Computed values

F on O's site in a stack of orthorhombic Hf0.5Zr0.5O2 between TiN(111) electrodes with 5.6 more O per nm² (1.3 Å from the electrode's outer plane at interface 2, at a site bonded to 3 Ti + 1 Zr, 6.3×10¹³ per cm²) was studied in LAK (remark: one site in one model), where its Bader charge transfer from defect to electrode, in electrons gained by the electrode equals 0.47 and its Bader charge of the F atom equals -0.87 e. Cl on O's site in a stack of amorphous HfO₂ between TaN(001) electrodes with 4.8 more O per nm² (2.0 Å from the terminating plane of the electrode at interface 1, local bonding 2 Hf + 1 Ta, density per area 8.0×10¹³ cm⁻²) was studied in DFT-PBEsol (remark: one site in one model), where its Bader charge transfer from defect to electrode, in electrons gained by the electrode equals 0.40 and its Bader charge of the Cl atom equals -0.69 e. interstitial-type B defect in an electrode/dielectric/electrode stack of Ru(0001) and amorphous HfO₂ (at interface 1, 1.5 Å away from the last atomic plane of the electrode, 10.5×10¹³ cm⁻²) was studied in DFT-PBEsol (remark: one site in one model), where its Bader charge transfer from defect to electrode, in electrons gained by the electrode equals 0.25 and its Bader charge of the B atom equals 0.64 e. interstitial hydrogen in an a-HfO₂ stack contacted on both sides by TiN(111) electrodes, with an O excess of 5.2 nm⁻² (at interface 1, 0.9 Å away from the last atomic plane of the electrode, 8.6×10¹³ cm⁻²) was studied in DFT-r2SCAN (remark: one site in one model), where its Bader charge transfer from defect to electrode, in electrons gained by the electrode equals -0.26, its shortest bond length of the H atom, to Ti equals 1.91 angstrom and its Bader charge of the H atom equals -0.67 e. Mg on Al's site in a stack of amorphous Al2O3 between Ru(0001) electrodes (2.4 Å from the electrode's outer plane at interface 1, at a site bonded to 3 O + 2 Ru, 10.5×10¹³ per cm²) was studied in LAK (remark: one site in one model), where its Bader charge transfer from defect to electrode, in electrons gained by the electrode equals -0.40 and its Bader charge of the Mg atom equals 1.69 e. La in place of Si in the a-SiO₂ stack between W(110) electrodes, with an added 1.8 O/nm² (3.0 Å from the electrode's outermost atomic layer at interface 1, bonded to 4 O, 8.8×10¹³ cm⁻²) was studied in DFT-HSE06 (remark: one site in one model; the defect moves or rebonds away from this site; includes another atom's leaving its site), where its Bader charge transfer from defect to electrode, in electrons gained by the electrode equals -0.40 and its Bader charge of the La atom equals 2.19 e. an O vacancy in a stack of amorphous HfO2 between W(110) electrodes with 6.2 more O per nm² (5.7 Å from the electrode's outer plane at interface 1, in the amorphous HfO2, at a site bonded to 4 Hf, 8.8×10¹³ per cm²) was studied in LAK (remark: one site in one model; includes another atom's leaving its site), where its Bader charge transfer from defect to electrode, in electrons gained by the electrode equals 0.84. Within LAK, Cl on O's site in a stack of amorphous HfO2 and amorphous SiO2 between TiN(001) electrodes with 1.7 more O per nm² (z = 2.4 Å from the electrode's outer plane, interface 1 (with amorphous HfO₂), 2 Hf + 1 Ti coordination, 8.6×10¹³ cm⁻²) (remark: one site in one model) is found to have a Bader charge transfer from defect to electrode, in electrons gained by the electrode of 0.52 and a Bader charge of the Cl atom of -0.71 e. N replacing O in the W(110) / a-Al₂O₃ / W(110) stack with 6.2 O atoms per nm² in excess (1.2 Å from the terminating plane of the electrode at interface 1, local bonding 1 Al + 3 W, density per area 8.8×10¹³ cm⁻²) was studied in DFT-HSE06 (remark: one site in one model; unstable Bader basins), where its Bader charge transfer from defect to electrode, in electrons gained by the electrode equals -0.29 and its Bader charge of the N atom equals -1.76 e. Within DFT-PBEsol, oxygen interstitial in an amorphous SiO₂ capacitor stack with TiN(001) electrodes and 1.7 additional O atoms per nm² (at interface 1, 2.0 Å away from the last atomic plane of the electrode, 8.6×10¹³ cm⁻²) (remark: one site in one model) is found to have a Bader charge transfer from defect to electrode, in electrons gained by the electrode of -1.05 and a Bader charge of the O atom of -1.23 e. C on O's site in a stack of amorphous HfO2 between Pt(111) electrodes (1.2 Å from the electrode's outer plane at interface 1, at a site bonded to 2 Hf + 1 Pt, 9.9×10¹³ per cm²) was studied in DFT-PBEsol (remark: one site in one model; the defect moves or rebonds away from this site; includes another atom's leaving its site), where its Bader charge transfer from defect to electrode, in electrons gained by the electrode equals 1.28 and its Bader charge of the C atom equals 0.58 e. Within LAK, F on O's site in a stack of amorphous Al₂O₃ between TaN(001) electrodes with 4.8 more O per nm² (2.1 Å from the terminating plane of the electrode at interface 1, local bonding 2 Al + 1 Ta, density per area 8.0×10¹³ cm⁻²) (remark: one site in one model) is found to have a Bader charge transfer from defect to electrode, in electrons gained by the electrode of 0.43 and a Bader charge of the F atom of -0.89 e. Al in place of Si in the a-SiO₂ stack between Ru(0001) electrodes, with an added 1.1 O/nm² (2.6 Å from the electrode's outermost atomic layer at interface 1, bonded to 4 O, 10.5×10¹³ cm⁻²) was studied in DFT-HSE06 (remark: one site in one model; run without spin), where its Bader charge transfer from defect to electrode, in electrons gained by the electrode equals -0.46 and its Bader charge of the Al atom equals 2.58 e. Within DFT-HSE06, substitutional Al at the Si site in an amorphous SiO₂ stack between TaN(001) electrodes with 4.0 extra O/nm² (2.4 Å from the electrode's outermost atomic layer at interface 1, bonded to 4 O, 8.0×10¹³ cm⁻²) (remark: one site in one model; the defect moves or rebonds away from this site; includes another atom's leaving its site) is found to have a Bader charge transfer from defect to electrode, in electrons gained by the electrode of -0.26 and a Bader charge of the Al atom of 2.60 e. Within LAK, N on O's site in a stack of amorphous SiO2 between Mo(110) electrodes with 1.8 more O per nm² (1.5 Å from the electrode's outer plane at interface 1, at a site bonded to 2 Mo + 1 Si, 8.9×10¹³ per cm²) (remark: one site in one model) is found to have a Bader charge transfer from defect to electrode, in electrons gained by the electrode of -0.38 and a Bader charge of the N atom of -1.89 e. Within DFT-r2SCAN, interstitial H in a stack of orthorhombic Hf0.5Zr0.5O2 between W(001) electrodes with 6.0 more O per nm² (at interface 2, 0.9 Å away from the last atomic plane of the electrode, 7.5×10¹³ cm⁻²) (remark: one site in one model) is found to have a Bader charge transfer from defect to electrode, in electrons gained by the electrode of -0.35, a shortest bond length of the H atom, to W of 1.87 angstrom and a Bader charge of the H atom of -0.46 e. Mg in place of Al in the a-Al₂O₃ stack between Mo(110) electrodes, with an added 6.2 O/nm² (2.5 Å from the electrode's outermost atomic layer at interface 1, bonded to 5 O, 8.9×10¹³ cm⁻²) was studied in DFT-r2SCAN (remark: one site in one model), where its Bader charge transfer from defect to electrode, in electrons gained by the electrode equals -0.38, its shortest bond length of the Mg atom, to O equals 1.93 angstrom and its Bader charge of the Mg atom equals 1.75 e. Within LAK, N on O's site in a stack of amorphous Ta2O5 between TiN(001) electrodes with 5.2 more O per nm² (2.0 Å from the electrode's outer plane at interface 1, at a site bonded to 1 Ta + 1 Ti, 8.6×10¹³ per cm²) (remark: one site in one model) is found to have a Bader charge transfer from defect to electrode, in electrons gained by the electrode of -0.21 and a Bader charge of the N atom of -1.35 e. N on the O site of an amorphous SiO₂ film stacked between Pt(111) electrodes (1.3 Å from the terminating plane of the electrode at interface 1, local bonding 2 Pt + 1 Si, density per area 9.9×10¹³ cm⁻²) was studied in DFT-HSE06 (remark: one site in one model; run without spin), where its Bader charge transfer from defect to electrode, in electrons gained by the electrode equals 0.02 and its Bader charge of the N atom equals -1.25 e. Within DFT-r2SCAN, La on Hf's site in a stack of amorphous HfO₂ between Ti₃AlC(001) electrodes (in a-HfO₂, 9.3 Å from the outermost atomic plane of the electrode at interface 1, coordinated by 7 O, 7.2×10¹³ cm⁻²) (remark: one site in one model) is found to have a Bader charge transfer from defect to electrode, in electrons gained by the electrode of -0.07, a Bader charge of the La atom of 2.12 e and a shortest bond length of the La atom, to O of 2.26 angstrom. O vacancy (V_O) in an MIM stack of monoclinic ZrO₂(010) with TiN(001) electrodes, 5.5 more O atoms/nm² (interface 2, m-ZrO₂ side, 4.2 Å from the electrode's surface plane, site bonded to 3 Zr, 9.2×10¹³ /cm²) was studied in LAK (remark: one site in one model), where its Bader charge transfer from defect to electrode, in electrons gained by the electrode equals 0.90. interstitial O in a stack of amorphous Al2O3 between TiN(001) electrodes with 5.2 more O per nm² (2.1 Å from the electrode's outer plane at interface 2, 8.6×10¹³ per cm²) was studied in LAK (remark: one site in one model; the defect moves or rebonds away from this site; includes another atom's leaving its site), where its Bader charge transfer from defect to electrode, in electrons gained by the electrode equals -1.51 and its Bader charge of the O atom equals -1.41 e.